Computed values

Compound  Space group  System  Functional  Remark  Result
Ga3NAs2  P3m1  +2.4% biaxial strain in the (10-10) plane  rSCAN  -  mean density of states in a window of roughly ±0.2 eV centred on EF 0.081 states/eV per atom
tantalum disulfide  R-3m  sheared by +6.75% between the [11-20] and [1-100] axes  vdW-DF2  -  mean density of states in a window of roughly ±0.2 eV centred on EF 0.609 states/eV per atom; average Fermi velocity 4.479 10⁵ m/s; strain energy per atom 14.81 meV/atom; shear stress τ 3.307 GPa
Ga2IrRuSr  I-4m2  -  r2SCAN+SOC  -  mean density of states in a window of roughly ±0.2 eV centred on EF 0.695 states/eV per atom
WAs2  C2/m  +1% biaxial strain in the (001) plane, other dimensions held  DFT (PBEsol)  -  mean density of states in a window of roughly ±0.2 eV centred on EF 0.405 states/eV per atom; strain energy per atom 3.865 meV/atom; average in-plane stress (tensile positive) 3.531 GPa
W6TiTa  Cmmm  -  DFT-LDA  -  mean density of states in a window of roughly ±0.2 eV centred on EF 0.556 states/eV per atom
NbZrCN  P2_1/m  -  HSE06 hybrid DFT  -  mean density of states in a window of roughly ±0.2 eV centred on EF 0.277 states/eV per atom
CoRuTa  P6_3/mmc  at 6 gigapascals  HSE06 hybrid DFT  -  mean density of states in a window of roughly ±0.2 eV centred on EF 0.367 states/eV per atom
Al5Rh4Ni  P4/m  -  HSE12s+SOC  -  mean density of states in a window of roughly ±0.2 eV centred on EF 0.246 states/eV per atom
Al4Ga3InLa2  Amm2  uniaxial strain ε = +0.8% along [001]  HSE12s  -  mean density of states in a window of roughly ±0.2 eV centred on EF 0.448 states/eV per atom; strain energy per atom 0.340 meV/atom; applied uniaxial stress (σ > 0 for tension) 0.586 GPa
SnSeTe  P-3m1  +3% (0001) biaxial strain  v2-sregTM  doubtful  mean density of states in a window of roughly ±0.2 eV centred on EF 0.655 states/eV per atom
MoSi2-type AlAu2  I4/mmm  +3% (110) biaxial strain  r2SCAN meta-GGA  -  mean density of states in a window of roughly ±0.2 eV centred on EF 0.212 states/eV per atom; average Fermi velocity 12.57 10⁵ m/s; average in-plane stress (tensile positive) 3.493 GPa
Sc2Zr4C3  C2/m  -  DFT (PBEsol)  -  mean density of states in a window of roughly ±0.2 eV centred on EF 0.706 states/eV per atom
AlRu4Ti5  P4/mmm  -  r2SCAN+SOC  -  mean density of states in a window of roughly ±0.2 eV centred on EF 0.484 states/eV per atom
ordered Hf0.5Ti0.5Au  P4mm  at 2.5 gigapascals  DFT (PBEsol)  -  mean density of states in a window of roughly ±0.2 eV centred on EF 0.507 states/eV per atom; average Fermi velocity 4.429 10⁵ m/s
WRb2OCl5  I4mm  +1.5% strain along [001], no Poisson relaxation  r2SCAN+D3(BJ)  -  mean density of states in a window of roughly ±0.2 eV centred on EF 0.424 states/eV per atom; strain energy per atom 0.445 meV/atom; applied uniaxial stress (σ > 0 for tension) 0.365 GPa
GaCu3  Pm-3m  -  r2SCAN meta-GGA  -  mean density of states in a window of roughly ±0.2 eV centred on EF 0.277 states/eV per atom; average Fermi velocity 11.32 10⁵ m/s
Al3NiCoRu  P4mm  +2% (001) biaxial strain  r2SCAN meta-GGA  -  mean density of states in a window of roughly ±0.2 eV centred on EF 0.359 states/eV per atom; direction-averaged Drude plasma frequency 4.062 eV; ωp (basal plane) 4.338 eV; intraband plasma frequency ωp (E ∥ c) 3.444 eV; ρ × λ (directional average) 16.42 10⁻¹⁶ Ω m²; resistivity–mean free path product in the basal plane 13.67 10⁻¹⁶ Ω m²
RuMoZr  I4mm  -  HSE12s  -  mean density of states in a window of roughly ±0.2 eV centred on EF 0.531 states/eV per atom; average Fermi velocity 4.557 10⁵ m/s
Al3Cu3NbW  P4mm  -  DFT-LDA  -  mean density of states in a window of roughly ±0.2 eV centred on EF 0.627 states/eV per atom
Co5W  P-62m  -  HSE06 hybrid DFT  doubtful: the cell isn't fully relaxed  mean density of states in a window of roughly ±0.2 eV centred on EF 0.402 states/eV per atom; spin polarisation near the Fermi level -12.59 %; maximum spin magnetic moment on a single atom 2.052 μ_B
ordered YTe0.5S0.5  R3m  -  r2SCAN+SOC  doubtful: the average over energy may be far from the value at the Fermi level itself, and can even change the other way  mean density of states in a window of roughly ±0.2 eV centred on EF 0.174 states/eV per atom
InZnPdTi  F-43m  -  r2SCAN meta-GGA  -  mean density of states in a window of roughly ±0.2 eV centred on EF 0.501 states/eV per atom; average Fermi velocity 4.099 10⁵ m/s; direction-averaged Drude plasma frequency 4.184 eV; ρ × λ (directional average) 13.69 10⁻¹⁶ Ω m²
NbNiSi  Imma  -  DFT (PBEsol)  -  mean density of states in a window of roughly ±0.2 eV centred on EF 0.666 states/eV per atom; Hill shear modulus 137.3 GPa; Hill-averaged Young's modulus 344.1 GPa; direction-averaged Drude plasma frequency 3.398 eV; ρ × λ (directional average) 14.44 10⁻¹⁶ Ω m²; νH 0.253
Al4NiPdY2  Amm2  at the lattice parameters of Y2PdAuAl4  AM05  -  mean density of states in a window of roughly ±0.2 eV centred on EF 0.530 states/eV per atom
Pb2TiS3Se3  P3m1  at the lattice parameters of TiSn2S3Se3  r2SCAN+SOC  -  mean density of states in a window of roughly ±0.2 eV centred on EF 0.170 states/eV per atom
LaCo2Ge2  I4/mmm  -  HSE06 hybrid DFT  -  mean density of states in a window of roughly ±0.2 eV centred on EF 0.271 states/eV per atom
VHf2S3Se3  R3  -  r2SCAN+rVV10  -  mean density of states in a window of roughly ±0.2 eV centred on EF 0.321 states/eV per atom; spin polarisation near the Fermi level 75.60 %; maximum spin magnetic moment on a single atom 1.371 μ_B
Cu2ZrLaSb2  P-3m1  at the lattice parameters of LaZrPd2Sb2  HSE06 hybrid DFT  -  mean density of states in a window of roughly ±0.2 eV centred on EF 0.365 states/eV per atom
Mo3STe5  P3m1  -  vdW-DF3-opt2  -  mean density of states in a window of roughly ±0.2 eV centred on EF 0.411 states/eV per atom
Ni2Co2Ru  R-3m  +0.8% (0001) biaxial strain  SCAN+rVV10  -  mean density of states in a window of roughly ±0.2 eV centred on EF 1.120 states/eV per atom; spin polarisation near the Fermi level -41.64 %; maximum spin magnetic moment on a single atom 1.925 μ_B
rhenium triboride  R-3m  -  HISS+SOC  -  mean density of states in a window of roughly ±0.2 eV centred on EF 0.216 states/eV per atom
ordered Ta0.5Nb0.5W  Imm2  -  HSE06 hybrid DFT  -  mean density of states in a window of roughly ±0.2 eV centred on EF 0.602 states/eV per atom; average Fermi velocity 6.182 10⁵ m/s